First-principles data

crystal; symmetry; functional; calculated smallest direct gap [eV]; theoretical density [g/cc]; energy above the convex hull of competing phases [meV/atom]
trigonal LuCuS2; P3m1, #156; r2SCANh; 3.05; 6.43; -17